Computed values

1. Sc<sub>2</sub>CuAl (#225): DFT (r2SCAN) magnetic moment 0.0 μ_B/atom
2. CaHf<sub>2</sub>N<sub>3</sub> (#12): r2SCAN+rVV10 formation energy from the elements -1.9 eV atom⁻¹
3. YIrZn (#63), (001) slab: DFT (r2SCAN) work function φ 3.8 eV
4. Na<sub>2</sub>PdS (#63): hybrid DFT (HSE06) magnetic moment 0.0 μ_B/atom
5. ZnNiB<sub>2</sub>O<sub>5</sub> (#2): hybrid DFT (HSE06) cell volume per atom 10 Å³ per atom
6. Hf2Zr3Ge5 (R-3m): DFT (r2SCAN) shear elastic modulus 53 GPa, modulus of elasticity 137 GPa
7. BeAl<sub>2</sub>SiO<sub>6</sub> (#63), (201) slab: DFT (r2SCAN) surface energy σ 1.6 J/m^2
8. Sn<sub>2</sub>PBr (#166): r2SCAN+rVV10 D<sub>calc</sub> 5.37 g/cm3, energy above the convex hull of competing phases 98 meV atom⁻¹, atomisation energy per atom 3.24 eV atom⁻¹, density of states at the Fermi level 0.09 per eV per atom
9. YHf<sub>6</sub>N<sub>9</sub> (#148), (0001) slab: DFT (PBEsol) surface energy σ 1.0 J/m^2
10. calcium wolframate (#60): DFT (r2SCAN) incompressibility 99 GPa [expt.: CaWO4 (scheelite, I41/a): bulk modulus 76.5 GPa (single crystal, 298 K, adiabatic)]
11. Heusler Ru2TaGa (Fm-3m): hybrid DFT (HSE06) theoretical smallest valence-to-conduction band separation at the same k-point 0.76 eV
12. KSrMnTaO<sub>6</sub> (#216): r2SCAN+rVV10 magnetic moment 0.0 μ_B/atom
13. ThHfO<sub>4</sub> (#15): G0W0 with the Bethe-Salpeter equation (from r2SCAN) theoretical optical gap E<sub>opt</sub> from G_0W_0 plus the Bethe-Salpeter equation 6.50 eV, lowest direct excitonic transition energy from G₀W₀ and the Bethe–Salpeter equation 6.54 eV, theoretical binding energy of the exciton associated with the optical gap 0.59 eV
14. rubidium niobate (#99): r2SCAN+rVV10 magnetic moment 0.0 μ_B/atom
15. Sc<sub>3</sub>RhS<sub>6</sub> (#22): r2SCAN+rVV10 shear elastic modulus 39 GPa, modulus of elasticity 98 GPa
16. Se<sub>3</sub>O<sub>4</sub> (#152): G₀W₀@r2SCAN theoretical difference between the direct and fundamental G0W0 band gaps without excitonic effects 0.10 eV